HISS gives a near-interface Si-O bond (regular, non-defective) in the SiO2/Si0.75Ge0.25(001) stack, Si0.75Ge0.25 strained to Si (0.8 Å into the amorphous SiO2 from interface 1, total charge 0, reaction: Si-O + NH3 → Si-NH2 + H-O) (remark: one path at one site in one model; the bonds that change differ from those named; may include a change elsewhere in the stack; not checked against measurements) an energy barrier from the initial state to the transition state of 2.60 eV, a reverse reaction barrier of 0.45 eV and a ΔE_rxn of 2.14 eV.

HSE06 predicts that a Ga dangling bond (backed by three N) near the interface of SiO2 on the polar faces of GaN (0.7 Å into the GaN from interface 1, the Ga face, (0001), of GaN against SiO2, total charge 0, reaction: among the atoms of Ga-H + NH3, a step that breaks Ga-H and N-H and forms Ga-N and H-H) (remark: one path at one site in one model; a more direct path may be much lower; not checked against measurements) has an energy barrier from the initial state to the transition state of 1.63 eV and a reverse reaction barrier of 0.36 eV.

r²SCAN gives a Ge-centred dangling bond with O₂Ge back-bonds near the interface of GeO2 on Ge(001), model #2 (1.1 Å into the amorphous GeO2 from interface 1, total charge 0, reaction: Ge-H → bare Ge + H on a nearby anion) (remark: one path at one site in one model; not checked against measurements) an energy barrier from the initial state to the transition state of 1.06 eV.

HSE06 predicts that V_O defect in the interface region of HfSiO4 on Si(001) (0.9 Å into the amorphous HfSiO4 from interface 1, the upper (001) face of Si against HfSiO4, total charge 0, reaction: Si-Si + H2 → Si-H + H-Si) (remark: one path at one site in one model; not checked against measurements) has an energy barrier from the initial state to the transition state of 1.42 eV, a reverse reaction barrier of 2.09 eV and a ΔE_rxn of -0.67 eV.

r²SCAN predicts that an O vacancy near the interface of orthorhombic HfO2(100) on amorphous SiO2 (1.9 Å into the amorphous SiO2 from interface 1, total charge 0, reaction: Si-Si + H2O → Si-OH + H-Si) (remark: one path at one site in one model; the bonds that change differ from those named; not checked against measurements) has an energy barrier from the initial state to the transition state of 2.18 eV, a reverse reaction barrier of 1.71 eV and a ΔE_rxn of 0.47 eV.

r²SCAN gives an O vacancy close to the interface of a HfO2/SiO2 gate stack on Si0.75Ge0.25(001) biaxially strained to match Si (1.2 Å into the amorphous SiO2 from interface 1, the upper (001) face of Si0.75Ge0.25 against SiO2, total charge 0, reaction: Si-Si + HF → Si-F + H-Si) (remark: one path at one site in one model; may include a change elsewhere in the stack; not checked against measurements) an energy barrier from the initial state to the transition state of 0.93 eV, a reverse reaction barrier of 3.28 eV and a ΔE_rxn of -2.35 eV.

r²SCAN+rVV10 gives a near-interface Si dangling-bond defect backed by one Si and two O in SiO2 on Si(111) (1.4 Å into the amorphous SiO2 from interface 1, total charge 0, reaction: Si• + HF → Si-F + H) (remark: one path at one site in one model; the released atom ends up bonded, not free; not checked against measurements) an energy barrier from the initial state to the transition state of 0.11 eV.

HISS predicts that threefold-coordinated Ge atom bonded to two Ge and one O, close to the HfO2/Ge(001) interface (0.4 Å into the Ge from interface 2, the lower (001) face of Ge against HfO2, total charge 0, reaction: Ge-H + H2O → Ge-OH + H2) (remark: one path at one site in one model; an end point may not be fully relaxed; may include a change elsewhere in the stack; more than one step, with one saddle converged; the path dips below its start; not checked against measurements) has an energy barrier from the initial state to the transition state of 0.47 eV.

HSE06 gives an unsaturated Ga bond with As_2O back-bonds near the interface of Al2O3 on cation-terminated In0.5Ga0.5As(001) (0.5 Å into the In0.5Ga0.5As from interface 2, the lower cation-terminated (001) face of In0.5Ga0.5As against Al2O3, total charge -1, reaction: Ga-H → H in one of that atom's back bonds) (remark: one path at one site in one model; the bonds that change differ from those named; not checked against measurements) an energy barrier from the initial state to the transition state of 1.34 eV, a reverse reaction barrier of 0.46 eV and a ΔE_rxn of 0.87 eV.

r²SCAN gives a regular Si-O bond adjacent to the Si4O5N2/Si(001) interface (1.4 Å into the amorphous Si4O5N2 from interface 1, total charge 0, reaction: among the atoms of Si-O + H2O, a step that breaks O-H and forms Si-O and O-H) (remark: one path at one site in one model; a more direct path may be much lower; not checked against measurements) an energy barrier from the initial state to the transition state of 1.94 eV and a reverse reaction barrier of 1.02 eV.

r²SCAN+rVV10 gives an O vacancy near the interface of amorphous HfO2 on one-layer MoS2 (2.1 Å into the amorphous HfO2 from interface 1, total charge +2, reaction: H in the O vacancy + H on a nearby anion → the vacancy + H2) (remark: one path at one site in one model; not checked against measurements) an energy barrier from the initial state to the transition state of 0.61 eV, a reverse reaction barrier of 0.24 eV and a ΔE_rxn of 0.38 eV.

r²SCAN gives an O vacancy near the SiO2 interface on the polar faces of 4H-SiC (model 3) (0.6 Å into the amorphous SiO2 from interface 2, the C face, (000-1), of 4H-SiC against SiO2, total charge 0, reaction: Si-C + H2O → Si-OH + H-C) (remark: one path at one site in one model; the bonds that change differ from those named; may include a change elsewhere in the stack; not checked against measurements) an energy barrier from the initial state to the transition state of 3.03 eV, a reverse reaction barrier of 3.18 eV and a ΔE_rxn of -0.15 eV.

HISS predicts that an N vacancy near the pseudomorphic Al0.25Ga0.75N/GaN(0001) interface (6.0 Å into the Al0.25Ga0.75N from interface 1, the Ga face, (0001), of GaN against Al0.25Ga0.75N, total charge +1, reaction: the N vacancy + H2 → 2 H on its cations) (remark: one path at one site in one model; the H2 is bound to the site; not checked against measurements) has an energy barrier from the initial state to the transition state of 0.20 eV, a reverse reaction barrier of 2.08 eV and a ΔE_rxn of -1.88 eV.

r²SCAN predicts that V_O defect in the interface region of a-La2O3 on a-SiO2 (2.4 Å into the amorphous La2O3 from interface 1, total charge 0, reaction: the O vacancy + H2 → 2 H on its cations) (remark: one path at one site in one model; the start was held apart, and is no minimum; a doubtful saddle; no saddle lies above both ends; a lower spin state wasn't relaxed; not checked against measurements) has an energy barrier from the initial state to the transition state of 0.00 eV.

r²SCAN predicts that a near-interface Si dangling bond with three O back-bonds at SiO2/Si-strained Si0.5Ge0.5(001) (3.6 Å into the amorphous SiO2 from interface 2, total charge 0, reaction: Si-H + HCl → Si-Cl + H2) (remark: one path at one site in one model; not checked against measurements) has an energy barrier from the initial state to the transition state of 1.57 eV.

HSE06 predicts that an O vacancy near the interface of amorphous Al2O3 on amorphous SiO2 (0.5 Å into the amorphous Al2O3 from interface 2, total charge +1, reaction: H in the O vacancy → the vacancy + H on a nearby anion) (remark: one path at one site in one model; not checked against measurements) has an energy barrier from the initial state to the transition state of 2.30 eV, a reverse reaction barrier of 1.32 eV and a ΔE_rxn of 0.98 eV.

HISS predicts that an O vacancy near the interface of amorphous Al2O3 on one-layer MoS2 (2.1 Å into the amorphous Al2O3 from interface 1, total charge 0, reaction: the O vacancy + H2 → 2 H on its cations) (remark: one path at one site in one model; may include a change elsewhere in the stack; not checked against measurements) has an energy barrier from the initial state to the transition state of 0.64 eV, a reverse reaction barrier of 1.76 eV and a ΔE_rxn of -1.12 eV.

r²SCAN+rVV10 predicts that a Si dangling bond (backed by one Ge, one O and one Si) near the interface of HfO2/SiO2 on Si0.5Ge0.5(001) strained to Si (0.4 Å into the Si0.5Ge0.5 from interface 4, the lower (001) face of Si0.5Ge0.5 against SiO2, total charge 0, reaction: Si• + H2O → Si-OH + H) (remark: one path at one site in one model; the released atom ends up bonded, not free; more than one step, with one saddle converged; not checked against measurements) has an energy barrier from the initial state to the transition state of 1.39 eV and a reverse reaction barrier of 1.59 eV.

HISS predicts that the •Ga≡N3 defect near the interface of Si3N4 on polar-face Al0.25Ga0.75N (0.6 Å into the Al0.25Ga0.75N from interface 1, the metal face, (0001), of Al0.25Ga0.75N against Si3N4, total charge 0, reaction: Ga-H → bare Ga + H on a nearby anion) (remark: one path at one site in one model; a route with other bond changes is lower; not checked against measurements) has an energy barrier from the initial state to the transition state of 2.80 eV.

r²SCAN predicts that an O vacancy near the interface of orthorhombic Hf0.5Zr0.5O2(100) on amorphous Al2O3 (0.0 Å into the amorphous Al2O3 from interface 1, total charge +2, reaction: H in the O vacancy + H on a nearby anion → the vacancy + H2) (remark: one path at one site in one model; not checked against measurements) has an energy barrier from the initial state to the transition state of 1.02 eV, a reverse reaction barrier of 0.15 eV and a ΔE_rxn of 0.87 eV.

HISS gives V_N defect in the interface region of Al2SiO5 on GaN(0001) (0.8 Å into the GaN from interface 2, the N face, (000-1), of GaN against Al2SiO5, total charge +2, reaction: H in the N vacancy → the vacancy + H on a nearby anion) (remark: one path at one site in one model; may include a change elsewhere in the stack; not checked against measurements) an energy barrier from the initial state to the transition state of 2.39 eV, a reverse reaction barrier of 0.57 eV and a ΔE_rxn of 1.81 eV.